Calculated properties

Compound & System & Method & Remark & Quadrupole coupling C_Q of ¹⁷O [MHz] \\
\hline
InGaZnO$_{4}$ quenched into the amorphous state at 3 K ps⁻¹ & O atom (bonded to 2 In and 1 Zn at 1.89 to 2.04 Å), quenched sample no. 1, free of defects & HSE06 on r2SCAN geometries & such values missed their lab check; a learned potential made the glass & 5.96 \\